Simulation summary

Within r²SCAN+rVV10, orthorhombic Mo2STe3 (space group Pmn21, No. 31) is found to have a lattice constant a of 3.447 Å, a lattice constant b of 5.960 Å, a lattice constant c of 13.98 Å, a density of 7.016 g/cm³, a mean distance to the nearest neighbour of 2.565 Å and a mean spacing of the layers of 6.990 Å.

Within r2SCAN meta-GGA, the Au(Ni) defect (site 3 of 4) in rhombohedral Co3PdNi4 (space group R3m, No. 160) (doped with 6.25% gold) is found to have a lattice constant a of 2.540 Å, a lattice constant c of 49.38 Å, a mean distance from the doped site to its 12 nearest neighbours of 2.560 Å and a change in volume per atom of 2.004 %.

As substituting for Te (site 2 of 3) in SnSiTe3 (space group P-1) (1 in 18) was studied in DFT (PBEsol), where its lattice constant a equals 4.139 Å, its lattice constant b equals 7.664 Å, its lattice constant c equals 10.37 Å, its mean distance from the doped site to its 3 nearest neighbours equals 2.708 Å and its change in volume per atom equals -1.962 %.

orthorhombic MnCr2WO8 (space group Cmmm, No. 65) was studied in r2SCAN meta-GGA (remark: not the ground state), where its lattice constant a equals 6.352 Å, its lattice constant b equals 6.458 Å, its lattice constant c equals 5.904 Å, its density equals 6.455 g/cm³, its mean distance to the nearest neighbour equals 1.913 Å and its shortest distance between two atoms equals 1.906 Å.

I substituting for Po in La2PoH4 (space group R-3m) (1 in 4) was studied in r2SCAN meta-GGA, where its lattice constant a equals 4.128 Å, its lattice constant c equals 24.58 Å, its mean distance from the doped site to its 14 nearest neighbours equals 3.419 Å and its change in volume per atom equals 0.077 %.

The Hf(Ta) defect in hexagonal TaCu2 (space group P6/mmm, No. 191) (sublattice concentration 1/12) was studied in r2SCAN meta-GGA, where its lattice constant a equals 4.245 Å, its lattice constant c equals 2.605 Å, its mean distance from the doped site to its 14 nearest neighbours equals 2.774 Å and its change in volume per atom equals 0.669 %.

orthorhombic GeSi5 (space group Pmm2, No. 25) was studied in r2SCAN meta-GGA, where its lattice constant a equals 3.874 Å, its lattice constant b equals 11.63 Å and its lattice constant c equals 5.470 Å.

Within r2SCAN meta-GGA, Li substituting for Hg in Mg3Cd2HgS6 (space group P3m1) (1 in 4) is found to have a lattice constant a of 4.076 Å, a lattice constant c of 19.90 Å, a mean distance from the doped site to its 4 nearest neighbours of 2.425 Å and a change in volume per atom of -1.191 %.